Calculated properties

Calculations on α-PbO2-type TiO2 with 4 P for Ti and 1 Ti vacancy in 16 formula units (lowest in energy of the arrangements tried, cell shape and volume relaxed) with r²SCAN+rVV10 (remark: this method missed its lab check; the rutile cell can't hold a distortion that may lower it; the α-PbO2-type cell is partly reconstructed; these methods wrongly put other TiO2 phases below rutile; the α-PbO2-type cell's phonons weren't tested) yield a total energy with respect to the rutile phase of -78.3 meV per formula unit.
Calculations on cubic ZnS (F-43m) with Cl at 1.56% of the S positions and a dopant density of 4.0 × 10²⁰ /cm³ (periodic neutral impurities, r2SCAN lattice of the undoped host, spin-orbit coupling neglected) with r2SCAN (remark: the same calculation in HSE06 missed its lab check) yield a calculated carrier-induced bandgap shift at matched electron density (undoped host, uniform neutralising background) of -0.009 eV, a blue shift of the absorption edge of the undoped host at the same electron concentration in jellium of 0.786 eV, an optical effective mass m*_opt of the dopant-free host with as many extra electrons and a uniform neutralizing background of 0.359 m_0 and a bare plasma energy of the jellium-doped host at the same electron density of 1.24 eV.
With PBEsol, we obtain for aluminium antimonide (AlSb) (space group F-43m, cubic) (under (111)[1-10] shear, all other stress components relaxed) (remark: the same calculation in r2SCAN missed its lab check) an ideal shear strength (ISS) taken as the first peak in true stress of 3.79 GPa.
With r2SCAN, we obtain for an O monovacancy in rutile germanium(IV) oxide (total spin moment of 0 μB in the +2 charge state and 1 μB in the +1 charge state) (remark: one charge is never the lowest (negative U); from an extrapolated curve; such values missed their lab check) a relaxation energy in charge state +1, from the equilibrium geometry of charge state +2 of 1.12 eV and a Huang–Rhys S of the final charge state +1 after a vertical transition at the geometry of charge state +2 of 24.
Calculations on the reaction Ru(CH3)Cp(CO)2* → Ru(cyclo[CCHCHCHCH])(CH3)(CO)2* + H* on Ru(0001) precovered with 7.5 NH per nm² (simulation cell of 1.59 nm² in the surface plane) with harmonic transition-state theory on RPBE//rev-vdW-DF2 (remark: the layer has a lower arrangement that the search missed; may be too fast, as any rise to the separated fragments isn't counted) yield a log10 of the reactive sticking coefficient at 300 °C, neglecting site blocking by the layer of -17.4.
Calculations on a C atom (in C3H6O2; bonded to 2 O and C, and to C of the surface) of reacted EtCOOH (turned into C4H9O2 (with CH3 from the slab, on Si)) on amorphous SiO2 with 2.1 OSiMe3 and 2.1 OH per nm² (coverage 0.69 per nm²) with PBEsol ΔSCF on r²SCAN+rVV10 geometries (remark: not checked against measurements; one small patch, and a learned potential made the glass; the surface is metastable, as it has a lower form; other products may be lower) yield a carbon 1s core-level binding-energy shift relative to C bonded to 2 O and C in propanoic acid vapour of -2.28 eV.
With RPBE on rescaled r²SCAN geometries, we obtain for Br interstitial migration in Ru2Al3 (space group I4/mmm, tetragonal) (remark: not checked against measurements; the small cell strains the interstitial, raising its energy; the small cell strains the saddle, raising its energy; reaching this path from the most stable site may cost more) a migration energy E_m within the (001) plane excluding ZPE of 1.91 eV and an activation energy for migration in the (001) plane including r2SCAN zero-point energy of 1.90 eV.
Calculations on gaseous P(SiMe3)Cl2 (name: dichloro(trimethylsilyl)phosphine) with binary-encounter-Bethe (BEB) theory on G0W0 levels//ωB97X-D3(BJ) (remark: not checked against measurements) yield a σ_ion (total, electron impact, 70 eV) of 23.7 Å², a σ_ion (total, electron impact, 100 eV) of 22.5 Å², a σ_ion (total, electron impact, 200 eV) of 17.1 Å², a σ_ion (total, electron impact, 500 eV) of 9.72 Å² and a σ_ion (total, electron impact, 1000 eV) of 5.80 Å².